Calculated properties

PBE run on GeSSe, sheet finished: lattice constant a = 3.536 Å, lattice constant b = 6.125 Å, height between the outermost atoms = 3.091 Å
PBE run on InAlBi2 (11-20) [R-3m], 8.5 Å film finished: mean distance to the nearest neighbour = 2.963 Å, distance between the film's outermost nuclei = 7.289 Å, shortest distance between two atoms = 2.886 Å
PBEsol run on PdNiIn3 (11-20) [P3m1], 8.9 Å film finished: mean distance to the nearest neighbour = 2.641 Å, distance between the film's outermost nuclei = 6.963 Å, shortest distance between two atoms = 2.557 Å
PBE run on Ga2AlAs3 (100) [I-4m2], 4.1 Å film finished: surface energy = 0.5 J/m2
HSE06+D3(BJ) run on GeSi2N4 [P21/m], neutral missing Si atom (site 1 of 2), 28-atom cell (remark: doubtful) finished: net spin moment of the cell = 4 μB
PBEsol run on Cd3Hg3Se5Te [P3m1] finished: elastic constant C33 = 79.26 GPa, elastic constant C44 = 11.90 GPa, Poisson's ratio (Hill average) = 0.371
PBEsol run on Ga2HfZrP4F2 [Imm2] finished: highest zone-centre vibration of the computed cell = 418.4 cm⁻¹
rev-vdW-DF2 run on HfZrTiS6 [R3] finished: mean electron effective mass = 0.65 m_e